First-principles data

an intermediate of the gas-phase addition MoOCl3 + BCl3 → Mo(BCl2O)Cl4, doublet, with both the old and the new bonds by PBE0-D3(BJ)//ωB97X-D3(BJ) (remark: not checked against measurements) => enthalpy change from the free reactants at 298 K -23.3 kJ mol⁻¹
reactant complex (RC) of the silylation MoBr4(g) + Si2Cl6(g) → Mo(SiCl3)Br3(g) + SiBrCl3(g), spin multiplicity 3 by PW6B95-D3(BJ)//ωB97X-D3(BJ) (remark: not checked against measurements) => enthalpy change from the free reactants at 298 K -19.6 kJ mol⁻¹
reactant complex of the gas-phase protolysis Sc(Me-amd)Cp2 + N2H4 → Sc(Me-amd)(NH2NH)Cp + CpH, singlet; Me-amd: N,N'-dimethylacetamidinate by ωB97M-V//ωB97X-D3(BJ) (remark: not checked against measurements) => enthalpy change from the free reactants at 298 K -40.9 kJ mol⁻¹
the product complex of the gas-phase ligand exchange NiCl2 + AlI3 → NiClI + AlClI2, triplet by PBE0-D3(BJ)//ωB97X-D3(BJ) (ωB97X-V for some structures) (remark: not checked against measurements) => enthalpy change from the free reactants at 298 K -197.9 kJ mol⁻¹
product adduct in the gas-phase ligand-exchange reaction of TaH2I3 with AlH3 to give TaH3I2 and AlH2I, multiplicity = 1 by ωB97M-V//ωB97X-D3(BJ) (remark: not checked against measurements) => enthalpy change from the free reactants at 298 K -169.6 kJ mol⁻¹
prereaction complex for the ligand exchange W(CH3)6(g) + Zn(C2H5)2(g) → W(C2H5)(CH3)5(g) + Zn(C2H5)(CH3)(g), multiplicity = 1 by PBE0-D3(BJ)//ωB97X-D3(BJ) (remark: not checked against measurements) => enthalpy change from the free reactants at 298 K -17.6 kJ mol⁻¹
the reactant complex of the gas-phase oxidative addition Ir(C2H4)Cp + HBr → IrH(C2H4)CpBr, singlet by PBE0-D3(BJ)//ωB97X-D3(BJ) (remark: not checked against measurements) => enthalpy change from the free reactants at 298 K -63.1 kJ mol⁻¹
pre-reaction complex of the gas-phase protolysis Ta(NH2)2F3 + NH3 → Ta(NH2)3F2 + HF, multiplicity = 1 by r2SCAN-D4//ωB97X-D3(BJ) (remark: not checked against measurements) => enthalpy change from the free reactants at 298 K -84.7 kJ mol⁻¹
product complex of the gas-phase protolysis Ir(Me-amd)(CO)2 + HCl → IrCl(CO)2 + HMe-amd, singlet; HMe-amd: N,N'-dimethylacetamidine, Me-amd: N,N'-dimethylacetamidinate by PW6B95-D3(BJ)//ωB97X-D3(BJ) (remark: not checked against measurements) => enthalpy change from the free reactants at 298 K -124.6 kJ mol⁻¹
the reactant complex of the gas-phase protolysis Ti(CH3)Cl3 + HCOOH → Ti(HCOO)(CH3)Cl2 + HCl, singlet by r2SCAN-D4//ωB97X-D3(BJ) (remark: not checked against measurements) => enthalpy change from the free reactants at 298 K -42.6 kJ mol⁻¹
product complex of the gas-phase protolysis Rh(CH2CHCHCH2)Cp + HI → Rh(CH2CHCHCH2)I + CpH, multiplicity = 1 by PBE0-D3(BJ)//ωB97X-D3(BJ) (remark: not checked against measurements) => enthalpy change from the free reactants at 298 K -54.7 kJ mol⁻¹
the reactant complex of the gas-phase protolysis Nb((CH3)3CN)(N(CH3)2)3 + CH3CH(CH3)OH → Nb(CH3CH(CH3)O)((CH3)3CN)(N(CH3)2)2 + HN(CH3)2, singlet by ωB97M-V//ωB97X-D3(BJ) (remark: not checked against measurements) => enthalpy change from the free reactants at 298 K -35.5 kJ mol⁻¹
pre-reaction complex of the gas-phase protolysis SnCl4 + (CH3)2NNH2 → Sn(CH3N(CH3)NH)Cl3 + HCl, multiplicity = 1 by PW6B95-D3(BJ)//ωB97X-D3(BJ) (remark: not checked against measurements) => enthalpy change from the free reactants at 298 K -76.3 kJ mol⁻¹
the reactant complex of the gas-phase oxidative addition WCp2 + SiH2Cl2 → W(SiH2Cl)Cp2Cl, triplet by r2SCAN-D4//ωB97X-D3(BJ) (remark: not checked against measurements; strong spin-orbit coupling is left out) => enthalpy change from the free reactants at 298 K -42.9 kJ mol⁻¹
reactant complex of the gas-phase abstraction MoH2(EtCp)2 + OH → MoH(EtCp)2 + H2O, doublet state by ωB97M-V//ωB97X-D3(BJ) (remark: not checked against measurements) => enthalpy change from the free reactants at 298 K -137.0 kJ mol⁻¹
reactant complex of the gas-phase ligand exchange Ni(acac)2 + Al(CH3)2Cl → Ni(acac)Cl + Al(acac)(CH3)2, triplet; acac: acetylacetonate by r2SCAN-D4//ωB97X-D3(BJ) (remark: not checked against measurements; a ground state's spin is unsure) => enthalpy change from the free reactants at 298 K -132.0 kJ mol⁻¹